Simulation summary

- amorphous InGaZnO4, O atom (bonded to 1 In, 1 Ga and 1 Zn; 2.74 Å from the defect) at interstitial H (charge -1; as a hydroxyl; nearest metals Ga at 2.4 Å, In at 2.6 Å, Ga at 2.7 Å, Zn at 2.8 Å and In at 3.3 Å): r²SCAN (remark: such values missed their lab check; a learned potential made the glass; it may ionize in a larger cell; metals trap two of the electrons, and in HSE06 such forms are almost never as stable as charge +1) nuclear quadrupole coupling constant C_Q of ¹⁷O 6.07 MHz, electric field gradient asymmetry parameter 0.53